Simulation summary

| compound | symmetry | system | functional | remark | static dielectric constant |
|---|---|---|---|---|---|
| K3F2Br | Immm, No. 71 | under uniaxial strain of +4.5% in the [100] direction | DFT (r2SCAN) | - | 5.7 |
| Mg2Al3InSe8 | R-3m, No. 166 | - | DFT-PBEsol | doubtful | 12.6 |